Calculated properties

AgCuCdSnSe4 (I-4), N on Se's site, in the growth that favours it most by r²SCAN+rVV10 with HSE06 band edges => formation energy with the Fermi level at midgap 3.47 eV